PBEsol on HSE06 geometries run on cubic indium oxide, (N(O) + Si(In)) complex, charge +1, spin 1/2, on the In site with 6 O at a mean 2.19 Å, about C1 symmetry, nucleus: In with 5 O at 2.13 to 2.40 Å and 1 N at 2.14 Å, 2.14 Å from the atom with the most spin (remark: this charge is never the stable one) finished: e²Qq/h of ¹¹⁵In = -157 MHz, atomic spin population (Voronoi partitioning) = -0.003 electrons
r²SCAN+rVV10 on rev-vdW-DF2 geometries run on bare W(110) surface, ordered monolayer of the thiol C2H6S (R-SH → RS* + ½ H2, R = ethyl), areal density 4.72 nm⁻², 1-molecule supercell (remark: not checked against measurements) finished: reaction energy per molecule relative to the uncoated surface and gas-phase molecules (negative = favorable) = -2.68 eV, surface work function prior to functionalisation = 5.02 eV
r²SCAN + T-matrix and Boltzmann transport run on MgO in Fm-3m, C on O's site, charge -2, no free-carrier scattering, 1e20 defects/cm³ (remark: this method missed its lab check on dopants that give free carriers; the defect's scattering is probably a little low) finished: lattice thermal conductivity κ_L at 300 K for a boundary mean free path of 20 nm = 16.8 W/(m·K), lattice thermal conductivity κ_L at 300 K for a boundary mean free path of 100 nm = 27.2 W/(m·K), lattice thermal conductivity κ_L at 300 K for a boundary mean free path of 1000 nm = 37.4 W/(m·K)
r²SCAN+rVV10 run on anatase TiO2 co-doped with 1 Sc and 1 Ta on Ti sites per 16 formula units, lowest-energy ordering found, stress-free Pmm2 structure (remark: not checked against measurements) finished: O character of the VBM = 0.97, titanium character of the conduction-band-edge states = 0.97
r²SCAN ΔSCF on r²SCAN+rVV10 geometries run on bare Ru(0001), surface Ru atom (bonded to 9 Ru, and to Cl and Si of the adsorbate; level with the adsorbate-free surface's top heavy atom) beside intact adsorbed SiCl2, coverage 0.99 per nm² (remark: its lab check passed, but had no case like this; at best metastable, as a reacted form is lower) finished: ruthenium 3d5/2 electron binding energy below the Fermi level after calibration against a single experimental peak = 279.76 eV, Ru 3d5/2 BE shift from the substrate signal = -0.24 eV, initial-state component of the Ru 3d5/2 binding energy shift with respect to the substrate line = -0.19 eV, final-state component of the Ru 3d5/2 CLS (referenced to the substrate line) = -0.05 eV
HSE06 run on LuNi2Si2 (lutetium nickel silicide) in No. 139 (remark: not checked against measurements) finished: ρ₀λ product along a (constant mean free path approximation) = 11.8 ×10⁻¹⁶ Ω m², product of bulk resistivity and electron mean free path for current along c, with constant mean free path = 7.08 ×10⁻¹⁶ Ω m², product of bulk resistivity and electron mean free path, averaged over current directions, with constant mean free path = 9.66 ×10⁻¹⁶ Ω m²
PBEsol run on CoSi2 in Fm-3m, interstitial Nb (remark: not checked against measurements) finished: formation energy relative to the most stable Nb site in the extreme Co-rich limit, where a native defect has zero formation energy = 0.00 eV, formation energy relative to the most stable Nb site in the extreme Si-rich limit, where a native defect has zero formation energy = 0.00 eV, formation energy relative to the most stable Nb site, at the midpoint of the chemical potential range = 0.00 eV
rev-vdW-DF2 with spin-orbit coupling run on 5-layer stack of GaSe in AbbA BccB AbbA BccB AbbA stacking, stacking notation starts at the bottom, capitals mark anions (remark: not checked against measurements) finished: VBM relative to the vacuum level above (at 0.07 of the way from Γ to K) = -5.342 eV, fraction of the VBM probability density in layer 1 from the bottom = 10 %, fraction of the VBM probability density in layer 2 from the bottom = 24 %, fraction of the VBM probability density in layer 3 from the bottom = 31 %, fraction of the VBM probability density in layer 4 from the bottom = 24 %, fraction of the VBM probability density in layer 5 from the bottom = 10 %
B3LYP-D4/C-PCM run on first transition state in the aqueous cleavage of the Si-O bond of Si(OSiH3)(OH)2-OSiH3 (a cluster model of SiO2) by HF with H3PO4, 3 further explicit waters, etchant at 1 mol/L, its parts already together, associative path; at this point: Si-F forms and H transfer finished: Si–O distance to the leaving group = 1.682 Å, modulus of the imaginary frequency ω_i = 162 cm⁻¹, Si···F distance for the bond being formed = 2.204 Å, angle between the forming bond and the leaving-group bond = 179 degrees
PBE0-D3(BJ) run on the gas-phase reaction Mo(NEt2)6 → Mo(NEt2)5 + NEt2 (remark: a species has a lower, rearranged form) finished: R(Mo-N_LG) in the reactant, LG = leaving group = 2.051 Å, overall Wiberg-Mayer bond order between the leaving ligand and the rest of the complex = 0.84, reciprocal of the compliance constant of the bond that breaks = 221 N/m, Q_Bader(L), L = leaving ligand, reactant geometry = -0.41 e, electronic dissociation energy to unrelaxed fragments = 237 kJ/mol
harmonic transition-state theory on RPBE//rev-vdW-DF2 run on the reaction Si(CH3)(OC(CH3)(CHC(CH3)(O)))* → acac* + SiCH3* on Ni(111), acac: acetylacetonate (remark: the saddle has no imaginary mode on a rigid slab) finished: log₁₀ of the forward rate constant k_f (s⁻¹) at 200 °C = 5.5, log₁₀ of the forward rate constant k_f (s⁻¹) at 300 °C = 6.8, log₁₀ of the forward rate constant k_f (s⁻¹) at 400 °C = 7.6, log10 of the reverse rate constant in s⁻¹ at 300 °C, per site at unit coverages = 8.2
r²SCAN with semicore states run on a-InGaZnO4 (cooling rate 270 K/ps), Zn atom (bonded to 6 O at 2.03 to 2.37 Å), quenched structure 4, no defects (remark: such values missed their lab check; a learned potential made the glass) finished: C_Q(⁶⁷Zn) = 11.5 MHz
rev-vdW-DF2 run on elementary step *COH → *CO + *H on the Ni/Si-terminated (010) facet of NiSi in the cell setting with b < a < c (remark: this method missed its lab check) finished: activation barrier relative to the adsorbed reactant = 0.49 eV
optB88-vdW//rev-vdW-DF2 run on C2H5_ads → CH3CH_ads + H_ads step on the Ru/Si-terminated surface of CsCl-type RuSi(110) (remark: the same calculation in rev-vdW-DF2 missed its lab check) finished: activation barrier relative to the adsorbed reactant = 0.93 eV
HSE06//r²SCAN+rVV10 run on initially clean α-Al2O3(0001) slab in which 7.3 oxygen atoms per nm² have each been exchanged for 2 F, reaction O(surface) + 2 HF(g) → 2 F(surface) + H2O(g), 1.37 nm² supercell (remark: not checked against measurements; a rebuilt layer, which a real surface needn't reach) finished: average reaction energy from zero to this coverage = -2.13 eV, mean ΔE_rxn from 5.1 nm⁻² up to this coverage = -1.47 eV
r²SCAN+rVV10 run on Mn on W's site in free-standing monolayer 2H-WSe2 (remark: such values missed their lab check) finished: transition level ε(0/+) measured from the VBM = 0.35 eV, transition level ε(0/+) measured down from the CBM = 1.35 eV, Fermi-level position of the +1/0 charge-state transition, with the vacuum level as zero = -4.99 eV, transition level ε(-/0) measured from the VBM = 1.22 eV, transition level ε(-/0) measured down from the CBM = 0.48 eV, Fermi-level position of the 0/-1 charge-state transition, with the vacuum level as zero = -4.12 eV
r²SCAN molecular dynamics run on rearranged form of bare monoclinic HfO2(001), recoil ejection of Hf from the surface, T = 0 K, cell area A = 1.06 nm², E_recoil = 15.09 eV, outward and ⊥ surface, Hf bound to 5 substrate O atoms, height −0.92 Å relative to the topmost atom, single trajectory (remark: may be off, as the trajectory didn't conserve energy well) finished: hafnium height increase Δh at 136.87 fs = 3.54 Å, hafnium height increase Δh at 174.1 fs = 4.03 Å, hafnium height increase Δh at 217.67 fs = 4.53 Å
scalar-relativistic CCSD(T) run on an isolated pair of neutral Ar and Bi atoms, lowest electronic state found, relative to the separate atoms (remark: not checked against measurements; lacks spin-orbit coupling, which matters here) finished: two-body interaction energy at 1 Å separation = 194.3 eV, two-body interaction energy at 1.1 Å separation = 132.9 eV, two-body interaction energy at 1.2 Å separation = 92.15 eV, two-body interaction energy at 1.3 Å separation = 64.23 eV, two-body interaction energy at 1.4 Å separation = 44.85 eV, two-body interaction energy at 1.5 Å separation = 31.37 eV
PBE0-D3(BJ) on r²SCAN+rVV10 geometries run on amorphous Si36F8O68 representing fluorosilicate glass (SiOF) with 7 at.% F, reaction Si-O + H2 → Si-H + H-O of one molecule with one Si-O bond, a single typical 1.62 Å bond between the attacked Si (bound to 4 O) and the leaving O (bound to 2 Si, bond angle 142°) (remark: the glass is a bond-switching model) finished: theoretical zone-centre energy gap of the cell prior to the molecule's arrival = 8.47 eV, theoretical Γ-point electronic gap of the cell in the initial state (molecule in place, not yet reacted) = 8.51 eV, theoretical Γ-point band gap of the cell at the transition state = 7.50 eV, theoretical E_g(Γ) of the product cell = 8.30 eV
r²SCAN-D4//PBE0-D3(BJ) run on gas-phase reaction Mo(NtBu)2(StBu)2 + H2 → Mo(NtBu)2H(StBu) + tBuSH (remark: not checked against measurements) finished: heat of reaction at 298 K (ΔH, negative if exothermic) = 108.1 kJ/mol
ωB97M-V//ωB97X-D3(BJ) run on gas-phase dissociative electron attachment e⁻ + AlBr3(PMe3) → AlBr2(PMe3)⁻ + Br (remark: not checked against measurements) finished: 0 K thermochemical limit for the reaction = 2.84 eV
r²SCAN+rVV10 run on Ga-doped tetragonal (P42/nmc) Hf0.5Zr0.5O2 with Ga on 12.5% of cation sites and compensating vacancies on 3.12% of O sites, zero pressure, one Hf14Zr14Ga4O62 SQS (remark: the tetragonal cell is distorted, and is tetragonal only on average) finished: average Z*_Born(Ga) = 3.32 e, average Z*_Born(Hf) = 5.19 e, average Z*_Born(Zr) = 5.28 e, average Z*_Born(O) = -2.58 e
HISS run on interstitial O2 molecule in 1:2:1 amorphous In-Ga-Zn oxide (ratio In:Ga:Zn), void-adjacent site where it sits as triplet O2 in charge state 0, neither O bonded to a metal, E_F at the CBM, relative to O2 gas (remark: a learned potential made the glass; not checked against measurements, and a related check on crystals missed; without dispersion; one site in one model) finished: defect formation energy E^f[X^q] for q = 0 = 0.74 eV, defect formation energy E^f[X^q] for q = -1 = -0.43 eV
r2SCAN run on Al3Sc(111)/WC-type TaN(0001) CSL heterointerface (Ta-terminated TaN) with interstitial O, 1 solute per 0.87 nm², 1:4 surface unit cell match, twist angle 0°, TaN strain -1.6% and -1.6% (remark: this method missed its lab check; an idealized interface, with no sites tried inside the TaN; the host has moments that may be an artifact; the conductor would break within itself first) finished: Rice-Wang strengthening energy per solute atom (positive = strengthening, negative = embrittling), solute remaining on the TaN surface = -2.36 eV, ΔW_sep/A, solute on the TaN fracture surface = -0.44 J/m^2
PBE0-D3(BJ)/SMD//B3LYP-D4 run on aq. reaction producing AsH3 + In(OH)3(H2O) from H2O + In(OH)2(AsH2)(H2O), un-ionized molecules at 1 M in pure water, without explicit solvation (remark: checked against only a few measurements) finished: Gibbs free energy of reaction at 25 °C = 50.1 kJ/mol
PBE0-D3(BJ) run on the gas-phase reaction AlCpI2 → AlCp + I2 (remark: a bond opens before this saddle, over an unknown barrier) finished: ν‡ (magnitude of the imaginary frequency) = 89 cm⁻¹, shortest Al-I distance in the transition state (breaking bond) = 2.426 Å, longest Al-I distance in the transition state (breaking bond) = 4.506 Å, transition-state I–I distance for the bond being formed = 3.504 Å
r²SCAN+rVV10 run on (Ca, W) co-doped monoclinic Hf0.5Zr0.5O2 (P21/c) with 6.25% Ca and 6.25% W on the cation sites, zero pressure, one Hf14Zr14Ca2W2O64 SQS (remark: not checked against measurements) finished: Hill-averaged bulk modulus = 164 GPa, Hill-averaged shear modulus = 91 GPa
r²SCAN+rVV10 run on unsupported (0001) nanosheet of 3 cation layers taken from the wurtzite polymorph of GaN (P6_3mc), 2×2 slab model with a 35 Å² cross section, F⁻/H⁺ added to the positive/negative side, 3 per side (remark: not checked against measurements) finished: average cation Bader charge in cation layer 1 (counted from the positive polar surface) = 1.76 e, average cation Bader charge in cation layer 2 (counted from the positive polar surface) = 1.62 e, average cation Bader charge in cation layer 3 (counted from the positive polar surface) = 1.63 e
PBEsol on HSE06 geometries run on amorphous HfO2 on amorphous Al2O3, O vacancy (charge +2; 1.0 Å into the amorphous Al2O3 from the interface; nearest its centre are Al at 1.6 Å, O at 1.6 Å and O at 2.1 Å) in a stack (remark: atoms' shifts narrowly missed their lab check; one small model of the interface; includes a wider rearrangement of the stack) finished: defect-induced initial-state Al 2p core-level shift for one atom 1.6 Å from the defect center = 0.68 eV, defect-induced initial-state O 1s core-level shift for one atom 1.6 Å from the defect center = 0.43 eV, defect-induced initial-state O 1s core-level shift for one atom 2.1 Å from the defect center = 1.11 eV, defect-induced initial-state Al 2p core-level shift for one atom 2.2 Å from the defect center = 0.60 eV, defect-induced initial-state O 1s core-level shift for one atom 2.4 Å from the defect center = 0.91 eV, defect-induced initial-state O 1s core-level shift for one atom 2.5 Å from the defect center = 0.53 eV
transition-state theory on HSE06-D3(BJ)//r²SCAN+rVV10 run on Si(111), with one H on each top Si atom, etch step (*Si)GeI3 + HCl(g) → *SiH + GeI3Cl(g) (HCl breaking the last Ge-Si back bond), 1.15 nm² cell (remark: r2SCAN+rVV10 missed its lab check on barriers; a lower path may exist) finished: log10(rate/s⁻¹) per free site, from the gas at 1 Torr and 25 °C = -36.2, log10(rate/s⁻¹) per free site, from the gas at 1 Torr and 250 °C = -19.4, log10(rate/s⁻¹) per free site, from the gas at 1 Torr and 600 °C = -10.3, log10 of the rate coefficient in s⁻¹ for crossing the activation barrier from the adsorbed state, 25 °C = -31.5, log10 of the rate coefficient in s⁻¹ for crossing the activation barrier from the adsorbed state, 250 °C = -12.9, log10 of the rate coefficient in s⁻¹ for crossing the activation barrier from the adsorbed state, 600 °C = -3.0
ωB97M-V//ωB97X-D3(BJ) run on the gas-phase ion-pair formation e⁻ + Sn(iPr)(NMe2) → Sn(iPr)⁺ + NMe2⁻ + e⁻ (remark: not checked against measurements) finished: 0 K thermochemical limit for the reaction = 8.77 eV
transition-state theory on optB88-vdW//r²SCAN+rVV10 run on clean Mo(110) surface, reaction Mo(MeCp)(CO)2(NO) → O* + C8H7MoNO2* (Mo(MeCp)(CO)2(NO) = dicarbonyl(methylcyclopentadienyl)(nitrosyl)molybdenum) at a full inhibitor layer of (dimethylamino)trimethylsilane (bound by SiMe3(NMe2) → SiC5H14N* + ½ H2; 2.0 per nm²), less one molecule per cell,, at a gas pressure of 10 Pa, in a 1.54 nm² simulation cell (remark: not checked against measurements; an unconfirmed saddle; with estimated vibrations) finished: common logarithm of the forward reaction rate coefficient (per second, from the adsorbed state) at 250 °C = 12.4